Calculated properties

crystal & system & method & remark & vacancy-assisted diffusion activation energy measured from the Zr self-diffusion value (difference of migration barriers, less the binding to the vacancy) [eV] \\
\hline
substitutional ruthenium on an zirconium site in a-Ru₅₀Zr₅₀ & avg. over sites & r2SCAN & this method missed its lab check; a learned potential made the glass; only 1 site gave a value; sites were chosen for an easy hop of the host's atom & 0.44 \\